Simulation summary

## a 3-atom Ta cluster on Rh(111), lowest form found, unreacted with the surface
RPBE results
remark: the same calculation in r2SCAN+rVV10 missed its lab check
per-atom dissociation energy of the supported cluster into isolated adatoms: -0.28 eV
dissociation energy for loss of one atom as an isolated adatom: -0.46 eV
energy per atom relative to the bulk metal: 0.49 eV
Eb = (E_slab + n E_atom − E_cluster/slab)/n: 6.98 eV

## cluster of 3 Mg atoms on Mo(110) precovered with 0.5 ML of O at threefold sites in a (2×1) pattern, lowest-energy isomer located, incl. any surface reaction
DFT-PBEsol results
remark: the same calculation in r2SCAN+rVV10 missed its lab check; it reacts with the surface, and a lower structure may well be missing
per-atom dissociation energy of the supported cluster into isolated adatoms: 0.21 eV
energy per atom relative to the bulk metal: -0.45 eV
Eb = (E_slab + n E_atom − E_cluster/slab)/n: 2.17 eV

## 5-atom Pd cluster on the bare ZrN(100) surface, lowest-energy geometry found, no chemical reaction with the support
r2SCAN+rVV10 results
remark: this method missed its lab check; the program warned about an electronic state
per-atom dissociation energy of the supported cluster into isolated adatoms: 0.52 eV
dissociation energy for loss of one atom as an isolated adatom: 0.91 eV
Eb = (E_slab + n E_atom − E_cluster/slab)/n: 3.99 eV
E_3 + E_2 − EN (adsorbed clusters, N the total number of atoms): 1.19 eV

## Zn_2 cluster on the bare (0001) surface of θ-TaN with Ta as the outermost layer, lowest-energy geometry found, no chemical reaction with the support
DFT-PBEsol results
remark: the same calculation in r2SCAN+rVV10 missed its lab check
per-atom dissociation energy of the supported cluster into isolated adatoms: -0.02 eV
dissociation energy for loss of one atom as an isolated adatom: -0.05 eV
energy per atom relative to the bulk metal: -0.46 eV
Eb = (E_slab + n E_atom − E_cluster/slab)/n: 2.05 eV

## a 4-atom Zn cluster on bare RuO2(110), lowest form found, unreacted with the surface
RPBE results
remark: the same calculation in r2SCAN+rVV10 missed its lab check; the slab's magnetism may be an artefact
per-atom dissociation energy of the supported cluster into isolated adatoms: 0.34 eV
dissociation energy for loss of one atom as an isolated adatom: 0.27 eV
energy per atom relative to the bulk metal: -0.10 eV
Eb = (E_slab + n E_atom − E_cluster/slab)/n: 0.84 eV
E_2 + E_2 − EN (adsorbed clusters, N the total number of atoms): -0.71 eV

## 4-atom Fe cluster on the bare, p(2×2)-reconstructed Si(100) surface with buckled dimers, lowest-energy geometry found, no chemical reaction with the support
r2SCAN+rVV10 results
remark: this method missed its lab check; an atom lies within the surface; the lowest form lies wholly beneath the top layer; the intact adatom is only metastable; rests on an intact structure that is metastable against reacting with the surface; its magnetic state differs between methods; the flat form isn't level
per-atom dissociation energy of the supported cluster into isolated adatoms: 0.30 eV

## Pd_n cluster (n = 2) adsorbed on a 1T-phase PtSe2 monolayer, lowest-energy geometry found, no chemical reaction with the support
rev-vdW-DF2 results
remark: the same calculation in r2SCAN+rVV10 missed its lab check; rests on an intact structure that is metastable against reacting with the surface
per-atom dissociation energy of the supported cluster into isolated adatoms: 0.09 eV
dissociation energy for loss of one atom as an isolated adatom: 0.18 eV
energy per atom relative to the bulk metal: 1.48 eV
Eb = (E_slab + n E_atom − E_cluster/slab)/n: 2.55 eV

## niobium cluster containing 6 atoms, supported on platinum(111), lowest-energy geometry found, no chemical reaction with the support
DFT-PBEsol results
remark: the same calculation in r2SCAN+rVV10 missed its lab check
per-atom dissociation energy of the supported cluster into isolated adatoms: -0.32 eV
dissociation energy for loss of one atom as an isolated adatom: -0.38 eV
energy per atom relative to the bulk metal: 0.39 eV
E_4 + E_2 − EN (adsorbed clusters, N the total number of atoms): 0.13 eV
E_3 + E_3 − EN (adsorbed clusters, N the total number of atoms): 0.24 eV

## 3-atom Zn cluster on bare β-Mo2N(001), lowest-energy geometry found, no chemical reaction with the support
DFT-PBEsol results
remark: the same calculation in r2SCAN+rVV10 missed its lab check
per-atom dissociation energy of the supported cluster into isolated adatoms: -0.04 eV
dissociation energy for loss of one atom as an isolated adatom: 0.40 eV
energy per atom relative to the bulk metal: -0.16 eV
Eb = (E_slab + n E_atom − E_cluster/slab)/n: 1.74 eV

## Re_6 on the (101) face of α-cristobalite SiO2, single silanol number 4.9 OH/nm², lowest-energy geometry found, no chemical reaction with the support
r2SCAN+rVV10 results
remark: this method missed its lab check; may include a change of the surface itself; rests on an intact structure that is metastable against reacting with the surface
per-atom dissociation energy of the supported cluster into isolated adatoms: 4.11 eV
dissociation energy for loss of one atom as an isolated adatom: 7.42 eV
energy per atom relative to the bulk metal: 3.42 eV
Eb = (E_slab + n E_atom − E_cluster/slab)/n: 4.54 eV
E_4 + E_2 − EN (adsorbed clusters, N the total number of atoms): 8.48 eV
E_3 + E_3 − EN (adsorbed clusters, N the total number of atoms): 9.79 eV

## 6-atom Nb cluster on the bare, p(2×2)-reconstructed Ge(100) surface with buckled dimers, lowest-energy geometry found, no chemical reaction with the support
rev-vdW-DF2 results
remark: the same calculation in r2SCAN+rVV10 missed its lab check; may include a change of the surface itself; an atom lies within the surface; a larger cell may hold a lower, longer shape; rests on an intact structure that is metastable against reacting with the surface
per-atom dissociation energy of the supported cluster into isolated adatoms: 0.30 eV
dissociation energy for loss of one atom as an isolated adatom: 0.40 eV
energy per atom relative to the bulk metal: 0.93 eV
E_4 + E_2 − EN (adsorbed clusters, N the total number of atoms): 0.34 eV
E_3 + E_3 − EN (adsorbed clusters, N the total number of atoms): 0.15 eV

## a 5-atom Re cluster on monolayer WS2, lowest form found, unreacted with the surface
DFT-PBEsol results
remark: the same calculation in r2SCAN+rVV10 missed its lab check; the intact adatom is only metastable
per-atom dissociation energy of the supported cluster into isolated adatoms: 3.30 eV